Computed values

1. ordered Hf1.5Zr0.5Pt (P4mm): r²SCAN L* 81, a* 0.00, CIELAB b* 5, C*ab 5